{"formula": "Nb4N3", "sg": "I4/mmm, No. 139", "case": "vacancy-assisted W migration, replacing niobium, with a niobium-site vacancy as its partner", "xc": "RPBE on r2SCAN geometries", "remark": "not checked against measurements; activation energies built on it missed their lab check", "migration energy in the (001) plane [eV]": 3.57, "upper bound on the 3D migration barrier [eV]": 4.34, "E_saddle,max (solute hops) − E_min (solute–vacancy pair) [eV]": 3.52}